Calculated properties

| compound | symmetry | functional | result |
|---|---|---|---|
| MnCoN₂(0001) surface | R-3m | DFT (r2SCAN) | surface energy 1.7 J/m² |
| BeCdS₂ | Pna2₁ | r2SCAN+rVV10 | density 4.08 g/cm³; energy above competing phases 25 meV/atom; cohesive energy 3.83 eV/atom |
| Cd₄Se₃S | Pmn2₁ | hybrid DFT (HSE06) | calculated least direct gap 1.68 eV |
| T2-Al₂MgC₂ | - | AFQMC on cohesion (with the RPA's size correction) | cohesive energy by AFQMC 4.96 eV per atom; share of the cohesive energy that comes from correlation 34 % |